TiMoN2 [#187], Sn(Mo) defect, Sn doping level: 25%
functional: LAK
average DOS within approximately ±0.4 eV of the Fermi level: 0.424 states/eV per atom